Calculated properties

[PBEsol+SOC] AlMo2Mn (F-43m) (remark: not the ground state): density of states within about 0.2 eV of the Fermi level = 0.817 states/eV per atom, largest spin moment on one atom = 1.706 μB, largest orbital moment on one atom, in size = 0.037 μB
[WC] Ta6AlGaP (P-6, hexagonal): density of states within about 0.2 eV of the Fermi level = 0.542 states/eV per atom
[LDA] AsTe (Fm-3m, cubic), applied [001]–[110] shear of +3.6%: density of states within about 0.2 eV of the Fermi level = 0.497 states/eV per atom, mean Fermi velocity = 15.64 10⁵ m/s
[v2-sregTM] Fe7Ni2 (P-31m, trigonal): density of states within about 0.2 eV of the Fermi level = 0.827 states/eV per atom, spin polarisation near the Fermi level = -64.46 %, largest spin moment on one atom = 2.699 μB
[GGA-PBEsol] Pd7In (I4/mmm, tetragonal), [001] axis strained uniaxially by -1.5%: density of states within about 0.2 eV of the Fermi level = 1.280 states/eV per atom, uniaxial stress, positive in tension = -1.286 GPa
[HSE] TiCu2Al (P63/mmc, hexagonal), +1.5% equibiaxial strain in (0001), other strain components zero: density of states within about 0.2 eV of the Fermi level = 0.251 states/eV per atom
[WC] Cs2AuRhCl6 (Fm-3m, cubic): density of states within about 0.2 eV of the Fermi level = 0.890 states/eV per atom
[GGA-PBEsol] palladium (Im-3m, cubic): density of states within about 0.2 eV of the Fermi level = 1.245 states/eV per atom, mean Fermi velocity = 4.904 10⁵ m/s
[GGA-PBEsol] Sr2Au2InGa5 (C2, monoclinic), lattice parameters set to Sr2Zn2InGa5 values: density of states within about 0.2 eV of the Fermi level = 0.373 states/eV per atom
[WC] LaAgIn5 (P4/mmm, tetragonal): density of states within about 0.2 eV of the Fermi level = 0.463 states/eV per atom
[r²SCAN] Cu3Ag3Sn2In2 (Pm, monoclinic): density of states within about 0.2 eV of the Fermi level = 0.327 states/eV per atom
[TPSS] V4CrIr5 (P4/mmm, tetragonal): density of states within about 0.2 eV of the Fermi level = 1.064 states/eV per atom
[SCAN] HfSb (R3m): density of states within about 0.2 eV of the Fermi level = 0.302 states/eV per atom, mean Fermi velocity = 3.080 10⁵ m/s
[AM05] Ti2InGa (P4/mmm, tetragonal): density of states within about 0.2 eV of the Fermi level = 0.761 states/eV per atom, mean Fermi velocity = 3.272 10⁵ m/s
[GGA-PBEsol] VPt2Ge (I4/mmm, tetragonal) (remark: not the ground state): density of states within about 0.2 eV of the Fermi level = 0.708 states/eV per atom, mean Fermi velocity = 4.049 10⁵ m/s, spin polarisation near the Fermi level = 17.55 %, largest spin moment on one atom = 1.125 μB
[rev-vdW-DF2] PtTa2S4Se2 (C2/m, monoclinic), [010] axis strained uniaxially by +1.2%: density of states within about 0.2 eV of the Fermi level = 0.150 states/eV per atom, energy relative to the unstrained cell = 1.356 meV/atom, uniaxial stress, positive in tension = 1.918 GPa
[GGA-PBEsol] CaCuO2 (Cmmm, orthorhombic), [001] axis strained uniaxially by +0.5%: density of states within about 0.2 eV of the Fermi level = 0.271 states/eV per atom, energy relative to the unstrained cell = 0.162 meV/atom, uniaxial stress, positive in tension = 0.921 GPa
[LDA] MoCo2Ni (I-4m2, tetragonal): density of states within about 0.2 eV of the Fermi level = 1.312 states/eV per atom, mean Fermi velocity = 1.847 10⁵ m/s, spin polarisation near the Fermi level = -37.01 %, largest spin moment on one atom = 0.611 μB
[MS-PBEl] Be2CdTe3 (I4/mmm, tetragonal): density of states within about 0.2 eV of the Fermi level = 0.313 states/eV per atom
[TPSS] Sc3TaCo4 (P4/mmm, tetragonal): density of states within about 0.2 eV of the Fermi level = 0.895 states/eV per atom
[SCAN] beta-tin (I41/amd, tetragonal), [001] axis strained by +2.4%, remaining dimensions unchanged: density of states within about 0.2 eV of the Fermi level = 0.468 states/eV per atom, mean Fermi velocity = 12.71 10⁵ m/s
[r²SCAN] Cu6Sn (R-3m, rhombohedral): density of states within about 0.2 eV of the Fermi level = 0.283 states/eV per atom, elastic constant C11 = 228.2 GPa, elastic constant C12 = 105.3 GPa, elastic constant C13 = 95.29 GPa, elastic constant C33 = 189.1 GPa, elastic constant C44 = 27.99 GPa
[optB86b-vdW] ruthenium(III) iodide (C2/m, monoclinic): density of states within about 0.2 eV of the Fermi level = 1.227 states/eV per atom, spin polarisation near the Fermi level = -18.57 %, largest spin moment on one atom = 0.393 μB
[r²SCAN] PdNi3Au3In3 (P3m1, trigonal), -2.4% equibiaxial strain in (0001), other strain components zero: density of states within about 0.2 eV of the Fermi level = 0.465 states/eV per atom, mean in-plane stress, positive in tension = -8.062 GPa
[vdW-DF2] K2MoF6 (P-3m1, trigonal): density of states within about 0.2 eV of the Fermi level = 0.815 states/eV per atom, spin polarisation near the Fermi level = 100 %, largest spin moment on one atom = 1.666 μB
[HSE] MoCu (Pmma, orthorhombic), lattice parameters set to MoIr values: density of states within about 0.2 eV of the Fermi level = 0.519 states/eV per atom, mean Fermi velocity = 5.223 10⁵ m/s
[rev-vdW-DF2] YRu2Zn3 (P6/mmm): density of states within about 0.2 eV of the Fermi level = 0.746 states/eV per atom
[HSE] barium titanium selenide (Pm-3m, cubic): density of states within about 0.2 eV of the Fermi level = 0.137 states/eV per atom
[MS2] Sc2InTe (R-3m, rhombohedral): density of states within about 0.2 eV of the Fermi level = 0.452 states/eV per atom, mean Fermi velocity = 4.574 10⁵ m/s
[HSE] plutonium arsenide (Fm-3m, cubic): density of states within about 0.2 eV of the Fermi level = 1.299 states/eV per atom, spin polarisation near the Fermi level = 99.73 %, largest spin moment on one atom = 4.882 μB [measured: ordered moment = 0.58 μB (for Pu)]
[mBEEF] Ti2TaAl (P4/mmm, tetragonal): density of states within about 0.2 eV of the Fermi level = 0.983 states/eV per atom, mean Fermi velocity = 3.614 10⁵ m/s
[HSE] MgLaAgPb2 (I-4m2, tetragonal): density of states within about 0.2 eV of the Fermi level = 0.483 states/eV per atom